First-principles data

r2SCAN+rVV10 with HSE06 band edges gives Fm-3m Ni(100) on Pca21 ZrO2(100) (remark: this method failed a lab check: a barrier's change between two metals on one substrate) an electron barrier height of 1.36 eV and a hole barrier height of 4.14 eV. As measured, Ni on ZrO2 (cubic) has a Schottky barrier for electrons of 2.04 eV (single crystal, (001) face, yttria-stabilised, about 0.5 monolayer Al at interface, from gap 5.80 eV minus hole barrier, XPS) and a Schottky barrier for holes of 3.76 eV (single crystal, (001) face, yttria-stabilised, about 0.5 monolayer Al at interface, XPS). r2SCAN+rVV10 with HSE06 band edges predicts that cubic aluminum(100)/tetragonal palladium(II) selenide (001) (remark: this method failed a lab check: a barrier's change between two metals on one substrate) has an electron barrier height of 0.185 eV and a hole barrier height of 0.723 eV. r2SCAN with HSE06 band edges gives hafnium diboride in contact with cadmium telluride (110) (remark: this method failed a lab check: a barrier's change between two contacts on one III–V crystal; this method failed a lab check: a barrier's change between two nitrides or other such compounds on Si or Ge) an electron barrier height of -0.156 eV and a hole barrier height of 1.40 eV. r2SCAN+rVV10 with HSE06 band edges gives cubic tantalum carbide (100)/tetragonal BaCu$_2$O$_2$(112) (remark: this method failed a lab check: a barrier's change between two metals on one substrate) an electron barrier height of 0.913 eV and a hole barrier height of 1.67 eV. r2SCAN+rVV10 with HSE06 band edges gives monolayer ZrSe2 on Cd(0001) (remark: this method failed a lab check: a barrier's change between two contacts, against spectra) an electron barrier height of 0.211 eV and a hole barrier height of 0.832 eV. r2SCAN+rVV10 with HSE06 band edges gives AgMg(110) in contact with lanthanum oxide (0001) (A-type sesquioxide structure) an electron barrier height of 1.59 eV. r2SCAN+rVV10 with HSE06 band edges gives orthorhombic niobium monoboride (010)/cubic magnesium oxide (100) (remark: this method failed a lab check: a barrier's change between two metals on one substrate) an electron barrier height of 2.11 eV and a hole barrier height of 4.59 eV. r2SCAN+rVV10 with HSE06 band edges gives monoclinic niobium ditelluride (10$\bar{1}$)/orthorhombic Y$_3$TaO$_7$(010) (remark: this method failed a lab check: a barrier's change between two metals on one substrate) an electron barrier height of 1.67 eV and a hole barrier height of 3.40 eV.